Simulation summary

Compound & System & Method & Remark & Result \\
\hline
amorphous In-Ga-Zn oxide (In:Ga:Zn = 2:3:1) & Zn atom (bonded to 4 O at 1.95 to 2.04 Å), defect-free, quenched sample 8 & HSE06 on r2SCAN geometries & such values missed their lab check; a learned potential made the glass & quadrupole coupling C_Q of ⁶⁷Zn -20.8 MHz \\
non-crystalline In-Zn oxide of metal composition In:Zn = 1:5 & Zn atom (neighbours O at 1.94, 1.96, 1.99 and 2.07 Å; nearest metal Zn at 2.76 Å; 2.83 Å from the defect) at interstitial H (charge +1; as a hydroxyl; nearest metals In at 2.5 Å, Zn at 2.5 Å, Zn at 2.6 Å, Zn at 2.8 Å and Zn at 2.8 Å) & r2SCAN meta-GGA & such values missed their lab check; a learned potential made the glass; includes a lasting rearrangement of the glass & quadrupole coupling C_Q of ⁶⁷Zn 17.0 MHz; field-gradient asymmetry η 0.37 \\
amorphous InGaZnO_x (In/Ga/Zn molar ratio 2/1/3) & Zn atom (bonded to 4 O at 1.87 to 2.08 Å), undefected host, quenched structure no. 4 & r2SCAN meta-GGA & such values missed their lab check; a learned potential made the glass; the sign means little, as η is near 1 & quadrupole coupling C_Q of ⁶⁷Zn -26.5 MHz; field-gradient asymmetry η 0.93 \\
amorphous Ga-Zn oxide (Ga:Zn = 1:1) & Zn atom (bonded to 4 O; 3.63 Å from the defect) at an O vacancy (charge 0; the missing O was bonded to 1 Ga and 3 Zn; nearest metals Zn at 1.6 Å, Ga at 1.6 Å, Zn at 1.8 Å, Ga at 3.0 Å and Zn at 3.0 Å) & r2SCAN meta-GGA & such values missed their lab check; a learned potential made the glass & quadrupole coupling C_Q of ⁶⁷Zn 15.0 MHz; field-gradient asymmetry η 0.82 \\
amorphous InGaZnO_x (In/Ga/Zn molar ratio 1/1/4) & Zn atom (neighbours O at 1.98, 1.98 and 1.99 Å; H at 1.59 Å; nearest metal Zn at 2.95 Å; 1.59 Å from the defect) at an O vacancy holding one H (charge -1; as H on metal; the missing O was bonded to 1 Ga and 2 Zn; nearest metals Zn at 1.4 Å, Ga at 1.8 Å, Zn at 2.0 Å, Zn at 3.4 Å and In at 3.6 Å) & LAK on r2SCAN geometries & such values missed their lab check; a learned potential made the glass; it may ionize in a larger cell; metals trap two of the electrons, and in HSE06 such forms are almost never as stable as charge +1 & quadrupole coupling C_Q of ⁶⁷Zn -18.6 MHz; field-gradient asymmetry η 0.69 \\
non-crystalline In-Zn oxide of metal composition In:Zn = 1:3 & Zn atom (bonded to 4 O; 3.44 Å from the defect) at an O vacancy (charge +2; the missing O was bonded to 1 In and 3 Zn; nearest metals Zn at 2.1 Å, Zn at 2.1 Å, In at 2.5 Å, Zn at 2.8 Å and In at 3.3 Å) & HSE06 on r2SCAN geometries & such values missed their lab check; a learned potential made the glass & quadrupole coupling C_Q of ⁶⁷Zn -22.0 MHz \\
amorphous In-Zn oxide (In:Zn = 1:2) & Zn atom (bonded to 4 O; 3.61 Å from the defect) at an O vacancy holding two H (charge 0; as two H on metals; the missing O was bonded to 1 In and 3 Zn; nearest metals Zn at 1.9 Å, Zn at 2.0 Å, In at 2.1 Å, Zn at 2.7 Å and Zn at 2.9 Å) & r2SCAN meta-GGA & such values missed their lab check; a learned potential made the glass & quadrupole coupling C_Q of ⁶⁷Zn -8.7 MHz; field-gradient asymmetry η 0.55 \\
non-crystalline Ga-Zn oxide of metal composition Ga:Zn = 1:2 & Zn atom (neighbours O at 1.90, 1.95 and 2.01 Å; H at 1.66 Å; nearest metal Zn at 2.81 Å; 1.66 Å from the defect) at an O vacancy holding one H (charge -1; as H on metal; the missing O was bonded to 4 Zn; nearest metals Zn at 1.7 Å, Zn at 2.0 Å, Zn at 2.3 Å, Zn at 2.7 Å and Zn at 3.3 Å) & r2SCAN meta-GGA & such values missed their lab check; a learned potential made the glass; it may ionize in a larger cell; metals trap two of the electrons, and in HSE06 such forms are almost never as stable as charge +1; includes a lasting rearrangement of the glass & quadrupole coupling C_Q of ⁶⁷Zn 17.3 MHz; field-gradient asymmetry η 0.51 \\